Calculated properties

Within PBEsol, CoFe [Cmmm] (-1% uniaxial strain along [001]) (remark: without LO-TO splitting) is found to have a highest Γ-point phonon frequency of 320 1/cm.
HfN (hafnium(III) nitride) [P6_3/mmc] was studied in rev-vdW-DF2, where its average DOS within approximately ±0.2 eV of the Fermi level equals 0.331 states/eV per atom and its mean Fermi velocity ⟨v_F⟩ equals 5.980 10⁵ m/s.
Li2SbNbO6 [R-3] (uniaxial [11-20] strain of +1%) was studied in HSE06@PBE, where its calculated E_g equals 4.7 eV.
Mg7PbSe6Te2 [Amm2] was studied in HSE06@PBE, where its calculated lowest direct band-gap energy E_dir equals 2.581 eV.